Computed values

- SrIn8 in I4/mmm, #139: LDA density of states within about 0.4 eV of the Fermi level 0.445 states/eV per atom
- TaWSSe3 in P-6m2, #187: r2SCAN+SOC density of states within about 0.4 eV of the Fermi level 0.360 states/eV per atom
- La2Y2Al3Ga in P-4m2, #115: MGGAC density of states within about 0.4 eV of the Fermi level 0.339 states/eV per atom
- Zr4Ni4LiAg in P4/m, #83: r2SCAN+rVV10 density of states within about 0.4 eV of the Fermi level 0.686 states/eV per atom
- gamma-molybdenum monocarbide, Hf_Mo, substituted fraction x = 1/18: r2SCAN+SOC density of states within about 0.4 eV of the Fermi level 0.283 states/eV per atom
- Mg2IrAl3 in P6_3/mmc, #194, Ir_Al (q = 0), calculated in a cell of 36 atoms: LDA density of states within about 0.4 eV of the Fermi level 0.400 states/eV per atom
- YSi3 in I4/mmm, #139: v2-sregTM density of states within about 0.4 eV of the Fermi level 0.356 states/eV per atom
- MgIn2Bi in P4/mmm, #123: HSE12s (remark: doubtful) density of states within about 0.4 eV of the Fermi level 0.395 states/eV per atom
- dicobalt germanide in P4/nmm, #129: GGA-PBEsol density of states within about 0.4 eV of the Fermi level 1.116 states/eV per atom, spin polarisation near the Fermi level -59.68 %, largest spin moment on one atom 0.980 μB
- La2NTe in Cccm, #66, N_i (q = 0), calculated in a cell of 32 atoms: r2SCAN+D3(BJ)-ATM density of states within about 0.4 eV of the Fermi level 0.407 states/eV per atom
- BaIr2BAs in I4mm, #107: AM05 density of states within about 0.4 eV of the Fermi level 0.338 states/eV per atom
- TaNbMo4P6 in P-6m2: LDA density of states within about 0.4 eV of the Fermi level 0.439 states/eV per atom
- CsRu2As2 in I4/mmm, #139: HSEsol density of states within about 0.4 eV of the Fermi level 0.558 states/eV per atom
- Mg2YCu2Ge2 in R-3m, Sb substituting for Ge, 1 in 8: GGA-PBEsol density of states within about 0.4 eV of the Fermi level 0.233 states/eV per atom
- Nb2PdSi2 in P4/mbm, #127, Hf_Nb, substituted fraction x = 1/12: rev-vdW-DF2 density of states within about 0.4 eV of the Fermi level 0.544 states/eV per atom
- YRu4As12 in Im-3, #204: GGA-PBEsol density of states within about 0.4 eV of the Fermi level 0.373 states/eV per atom
- RhPtNiAl3 in P4mm, #99, Zn_Al (next to 5 Al, 4 Ni and 4 Pt), substituted fraction x = 1/12: LDA density of states within about 0.4 eV of the Fermi level 0.385 states/eV per atom
- BaGd2CoO5 in Immm, #71, Ni_Co, substituted fraction x = 1/4: r²SCAN density of states within about 0.4 eV of the Fermi level 0.043 states/eV per atom, spin polarisation near the Fermi level -52.54 %, net spin moment of the cell 67 μB, largest spin moment on one atom 6.919 μB
- Hf3Zr4N7 in C2/m, neutral H interstitial, 42-atom cell: r²SCAN density of states within about 0.4 eV of the Fermi level 0.303 states/eV per atom
- Ti8C3N2 in C2/m, #12, V_Ti (q = 0) (next to 2 C and 1 N), calculated in a cell of 26 atoms: MS1 density of states within about 0.4 eV of the Fermi level 0.469 states/eV per atom
- La2Pt2Pd4B in I4/mmm, Ni substituting for Pt, 1 in 8: r²SCAN density of states within about 0.4 eV of the Fermi level 0.336 states/eV per atom
- MgZr3Pd12 in P4/mmm, #123, V_Zr (q = 0) (site 1 of 2), calculated in a cell of 32 atoms: r2SCAN-L density of states within about 0.4 eV of the Fermi level 0.709 states/eV per atom
- Ti10Ge7 in P-31m, #162: vdW-DF3-opt2 density of states within about 0.4 eV of the Fermi level 0.757 states/eV per atom
- Ca2RuNiGe2 in P-4m2, #115, Fe_Ru, substituted fraction x = 1/4: HSE density of states within about 0.4 eV of the Fermi level 0.377 states/eV per atom, spin polarisation near the Fermi level -11.23 %, net spin moment of the cell 2.684 μB, largest spin moment on one atom 3.035 μB
- TiNiAl5 in R3m: HISS density of states within about 0.4 eV of the Fermi level 0.357 states/eV per atom
- Mg2Rh3In in P4/mmm, #123: GGA-PBEsol density of states within about 0.4 eV of the Fermi level 0.503 states/eV per atom
- SrAgCu2Sb2 in P-3m1, #164, In_Sb, substituted fraction x = 1/8: r²SCAN density of states within about 0.4 eV of the Fermi level 0.339 states/eV per atom
- Ag3Cu2Al5 in Cm: GGA-PBEsol density of states within about 0.4 eV of the Fermi level 0.269 states/eV per atom
- TaSi3C4 in P3m1, #156, Mo_Si (site 2 of 3), substituted fraction x = 1/12: r²SCAN density of states within about 0.4 eV of the Fermi level 0.277 states/eV per atom
- YCuIn5 in P4/mmm: AM05 density of states within about 0.4 eV of the Fermi level 0.433 states/eV per atom
- GdTiO3 in Pnma: OFR2 (remark: doubtful) density of states within about 0.4 eV of the Fermi level 0.375 states/eV per atom, spin polarisation near the Fermi level -88.21 %, largest spin moment on one atom 6.525 μB
- CaAg2Ge2 in I4/mmm, neutral Ag vacancy, 25-atom cell: rSCAN density of states within about 0.4 eV of the Fermi level 0.349 states/eV per atom